Simulation summary

r²SCAN predicts that As2LaO8Sc (I-4m2) (remark: doubtful: it includes the strain energy of another functional's geometry) has a mixing energy relative to LaAsO4 and ScAsO4 in the I41/amd structure of 72.06 meV atom⁻¹.